Simulation summary

1. bare monoclinic HfO2(-111), recoil ejection of O from the surface, kick along the outward normal to the O atom, which has 4 O-Hf bonds to the surface and lies 1.94 Å below the highest atom, 1.31 nm² cell at 0 K, one trajectory after a recoil of 13.7 eV: r2SCAN molecular dynamics restoring force on O at 41.61 fs 1.47 eV/Å, restoring force on O at 51.84 fs 0.97 eV/Å, restoring force on O at 63.24 fs 0.57 eV/Å, restoring force on O at 75.54 fs 0.28 eV/Å
2. O-modified Al(100) (6.3 O nm⁻² added to the bare surface), recoil ejection of O from the surface, single recoil event of 11.14 eV, outermost O knocked outward at 0° to the surface normal, 3 O-Al bonds to the substrate, 1.27 nm² supercell at 0 K: r2SCAN molecular dynamics restoring force on O at 4.72 fs 4.02 eV/Å, restoring force on O at 9.95 fs 5.63 eV/Å, restoring force on O at 15.13 fs 4.44 eV/Å, restoring force on O at 22.81 fs 2.43 eV/Å, restoring force on O at 32.21 fs 1.26 eV/Å, restoring force on O at 41.24 fs 0.84 eV/Å
3. fluorinated bixbyite Y2O3(111) with 3.1 bridging F per nm², recoil ejection of O from the surface, single trajectory, O bonded to 4 Y atoms of the slab and 1.78 Å lower than the highest atom, given 12.23 eV of kinetic energy along the outward normal, 1.94 nm² supercell, T = 0 K: r2SCAN molecular dynamics restoring force on O at 4.48 fs 2.01 eV/Å, restoring force on O at 9.16 fs 3.32 eV/Å, restoring force on O at 13.35 fs 4.21 eV/Å, restoring force on O at 19 fs 3.97 eV/Å, restoring force on O at 25.59 fs 2.46 eV/Å, restoring force on O at 31.81 fs 1.70 eV/Å
4. bare tetragonal SrTiO3(001), TiO2-ended, recoil ejection of O from the surface, kick along the outward normal to the O atom, which has 2 O-Sr and 2 O-Ti bonds to the surface and is outermost, 1.21 nm² cell at 0 K, one trajectory after a recoil of 10.23 eV: r2SCAN molecular dynamics restoring force on O at 54.08 fs 0.93 eV/Å, restoring force on O at 69.53 fs 0.42 eV/Å